DFT results

Compound; Space group; Functional; Elastic constant (C45) [GPa]; Elastic constant (C46) [GPa]; Elastic constant (C56) [GPa]
C28H22N2O18Sm2; P-1; r2SCAN+rVV10; -15.7; 3.6; -8.7